According to GGA-PBEsol, ordered Ba₀.₅Sr₀.₅AgZn (11-20) (P-3m1) (9.2 Å film) has a work function of 2.99 eV.
At the r²SCAN level, Hf₂CSn (11-20) (R3m) (9.9 Å film) shows a work function of 3.61 eV.
At the N12 level, the (100) surface of Pt7AlGe2 (I4/mmm) (4.0 Å film) shows a work function of 4.74 eV.
At the HSE level, the (110) surface of Ag7Cu3 (P4mm) (6.0 Å film) shows a work function of 4.28 eV.